DFT results

pristine MgO (100) facet, surface Mg atom (bonded to 5 O, and to F of the adsorbate; 2.2 Å below the adsorbate-free surface's top heavy atom) beside reacted F2 (split into 2 × F (on Mg)), coverage 0.71 per nm²; r2SCAN on r2SCAN+rVV10 geometries (remark: other products may be lower); ground-state Bader charge of Mg 1.67 e; Mg Bader charge (core-hole state, incl. hole charge) 2.30 e
RuAl (ruthenium monoaluminide) in Pm-3m, magnesium diffusing by the vacancy mechanism, on Al's site, paired with a vacancy of Al; r²SCAN (remark: a structure wasn't relaxed in its final electronic state); Bader charge of Mg in the lowest-energy configuration 1.59 e; Mg magnetic moment in the lowest-energy configuration 0.0 Bohr magnetons; relaxation volume Ω_rel of the lowest-energy state 1.9 Å³; nearest magnesium-ruthenium separation in the lowest-energy state 2.61 Å; nearest magnesium-aluminum separation in the lowest-energy state 2.94 Å
Mg adatom on porous free-standing graphene lacking one six-atom ring, the 6 dangling-bond edge atoms each capped by one F, where it lands; r2SCAN+rVV10; Bader partial charge of magnesium 1.07 e; r_min(Mg–F) 2.02 Å
interstitial Mg in organosilicate glass (SiCOH) with a CH3/Si ratio of 2/3, charge +2, mean over cells; r²SCAN (remark: the glass is a bond-switching model; a saddle is unconfirmed); atoms-in-molecules charge of Mg at the migration TS 1.79 e; total magnetisation at the diffusion saddle point 0 Bohr magnetons; shortest interatomic distance to Mg at the migration transition state 1.99 Å; E_strain(TS) of the amorphous host, migration 1.94 eV
one additional Mg atom in normal-density a-SiO2 (bond-switching model), charge 0, mean over cells' lowest sites; r²SCAN (remark: the glass is a bond-switching model); Bader partial charge of magnesium 1.77 e; N↑ − N↓ 0 Bohr magnetons
Al3Sc (scandium trialuminide) in Pm-3m, magnesium diffusing by the vacancy mechanism, on Al's site, paired with a vacancy of Al; r²SCAN; Bader charge on Mg at the saddle point 1.41 e; Mg magnetic moment at the saddle point 0.0 Bohr magnetons; saddle-point relaxation volume 8.5 Å³; closest Mg-Al contact in the saddle-point configuration 2.87 Å; closest Mg-Sc contact in the saddle-point configuration 2.94 Å
single Mg atom on S-deficient freestanding monolayer 1T-SnS2, one S atom removed from the top surface, where it lands from above; r2SCAN+rVV10; Bader partial charge of magnesium 1.63 e; Mg magnetic moment (Hirshfeld) 0.00 Bohr magnetons; N↑ − N↓ 0 Bohr magnetons; r_min(Mg–S) 2.35 Å; r_min(Mg–Sn) 2.71 Å
single Mg atom on S-deficient freestanding monolayer 1T-TiS2, one S atom removed from the top surface, where it lands from above; r2SCAN+rVV10; Bader partial charge of magnesium 1.29 e; Mg magnetic moment (Hirshfeld) 0.18 Bohr magnetons; N↑ − N↓ 1.98 Bohr magnetons; r_min(Mg–S) 2.43 Å; r_min(Mg–Ti) 2.99 Å